Simulation summary

Calculations on Si lattice sites left vacant at random in Si1 V3 in Pm-3n, cubic (Si-site fraction 25%, overall site fraction 6.2/100) with PBEsol (remark: many defects may have changed form on relaxing) yield a Fermi-level DOS per atom of 1.2 states/(eV atom).
Calculations on a free-standing 1.52 nm diameter [100] nanowire of Ta in Im-3m (33 atoms per repeat) with RPBE on rescaled r²SCAN geometries (remark: a slightly lower magnetic state may exist) yield a Fermi-level DOS per atom of 1.31 states/(eV atom).
With PBEsol + non-self-consistent spin-orbit coupling on rescaled r²SCAN geometries, we obtain for a freestanding 1.95 nm thick membrane with (001) surface orientation, made of Mo1 Si2 in I4/mmm, tetragonal (atomic layers: 15, termination: Si on Mo (both surfaces), as-cut outer layer spacing: 1.29 Å) a Fermi-level DOS per atom of 0.153 states/(eV atom).
With LDA on PBEsol geometries, we obtain for randomly placed Ge atoms on Si sites in CoSi2 in Fm-3m (5.8 per 100 lattice sites, or 9% of the Si sites) a Fermi-level DOS per atom of 0.33 states/(eV atom).
With LDA on PBEsol geometries, we obtain for Si lattice sites left vacant at random in Mo3 Si1 in Pm-3n, cubic (Si-site fraction 12%, overall site fraction 3.1/100) a Fermi-level DOS per atom of 0.50 states/(eV atom).
With PBEsol on rescaled r²SCAN geometries, we obtain for a freestanding 0.68 nm thick membrane with (110) surface orientation, made of Si2 W1 in I4/mmm, tetragonal (3 atomic layers thick, top surface covered by an ordered chlorine overlayer at 5.6 atoms nm⁻²) an electronic density of states D(EF) per atom of the conducting material of 0.970 states/(eV atom).
Calculations on a free-standing 0.66 nm thick (111) film of Rh in Fm-3m (3 atomic layers) with RPBE on rescaled r²SCAN geometries yield a Fermi-level DOS per atom of 1.68 states/(eV atom).
Calculations on a freestanding 1.9 nm thick membrane with (110) surface orientation, made of Al1 Ru1 in Pm-3m, cubic (9 atomic layers thick, top surface covered by an ordered hydrogen overlayer at 7.9 atoms nm⁻²) with RPBE on rescaled r²SCAN geometries (remark: a slightly lower magnetic state may exist) yield an electronic density of states D(EF) per atom of the conducting material of 0.941 states/(eV atom).
Calculations on randomly distributed Ni_Si substitutional defects in Ni1 Si1 in Pnma, orthorhombic (Si-site fraction 6%, overall site fraction 3.1/100) with r²SCAN on PBEsol geometries (remark: a cell changed shape, which a film might not allow) yield a Fermi-level DOS per atom of 0.29 states/(eV atom).
Calculations on a freestanding 0.46-nm-diameter nanowire oriented along the [111] direction of Al3 Sc1 in Pm-3m, cubic (7 atoms per unit cell, composition Al5Sc2) with PBEsol on rescaled r²SCAN geometries (remark: partly reconstructed from the ideal cut; its moments gain little, and may vanish with more k-points) yield a Fermi-level DOS per atom of 0.810 states/(eV atom).
Calculations on a freestanding 0.58-nm-diameter nanowire oriented along the [010] direction of Rh1 Si1 in Pnma, orthorhombic (6 atoms per unit cell, composition Rh3Si3) with r2SCAN yield a Fermi-level DOS per atom of 0.512 states/(eV atom).
With RPBE on rescaled r²SCAN geometries, we obtain for a free-standing 0.95 nm thick (111) film of Ag in Fm-3m (4 atomic layers) a Fermi-level DOS per atom of 0.302 states/(eV atom).
With RPBE on rescaled r²SCAN geometries, we obtain for a freestanding 1.11 nm thick membrane with (100) surface orientation, made of W in Im-3m, cubic (7 monolayers) (remark: the relaxation wasn't fully converged; functionals differ widely on its moments) a Fermi-level DOS per atom of 0.994 states/(eV atom).
Calculations on a freestanding 0.64 nm thick membrane with (001) surface orientation, made of Si2 Ti1 in Fddd, orthorhombic (cell axes a, b, c in order of increasing length, number of atomic layers: 3) with PBEsol on rescaled r²SCAN geometries yield a Fermi-level DOS per atom of 0.732 states/(eV atom).
With r²SCAN on PBEsol geometries, we obtain for randomly distributed H interstitials in Al in Fm-3m, cubic (concentration of 5.8 per 100 host sites) a Fermi-level DOS per atom of 0.36 states/(eV atom).
With PBEsol, we obtain for a free-standing 0.23 nm thick (111) film of Pt in Fm-3m (1 atomic layer) a Fermi-level DOS per atom of 2.03 states/(eV atom).
Calculations on randomly distributed Ge_Si substitutional defects in Ni1 Si2 in Fm-3m, cubic (Si-site fraction 9%, overall site fraction 5.8/100) with LDA on PBEsol geometries yield a Fermi-level DOS per atom of 0.32 states/(eV atom).
Calculations on randomly placed interstitial O atoms in NiAl in Pm-3m (11.8 per 100 lattice sites) with LDA on PBEsol geometries yield a Fermi-level DOS per atom of 0.37 states/(eV atom).
With PBEsol + non-self-consistent spin-orbit coupling on rescaled r²SCAN geometries, we obtain for a freestanding 0.86 nm thick membrane with (0001) surface orientation, made of Os in P63/mmc, hexagonal (4 monolayers) a Fermi-level DOS per atom of 0.774 states/(eV atom).
With r2SCAN, we obtain for a freestanding 0.41 nm thick membrane with (110) surface orientation, made of Ru1 Si1 in Pm-3m, cubic (2 monolayers) a Fermi-level DOS per atom of 0.621 states/(eV atom).
Calculations on a free-standing 0.86 nm diameter [010] nanowire of PtSi in Pnma (14 atoms per repeat, as Pt7Si7) with r2SCAN (remark: partly reconstructed from the ideal cut) yield a Fermi-level DOS per atom of 0.391 states/(eV atom).
Calculations on a freestanding 0.46 nm thick membrane with (100) surface orientation, made of N1 Zr1 in Fm-3m, cubic (2 monolayers) with PBEsol + non-self-consistent spin-orbit coupling on rescaled r²SCAN geometries yield a Fermi-level DOS per atom of 0.490 states/(eV atom).
With r2SCAN, we obtain for a free-standing 0.55 nm thick (0001) film of Pd2Si in P-62m (3 atomic layers, both faces Pd/Si-terminated and cut 1.75 Å above the next Pd/Si layer) a Fermi-level DOS per atom of 0.761 states/(eV atom).
With PBEsol on rescaled r²SCAN geometries, we obtain for a freestanding 1.18 nm thick membrane with (111) surface orientation, made of Mo in Im-3m, cubic (13 monolayers) a Fermi-level DOS per atom of 0.657 states/(eV atom).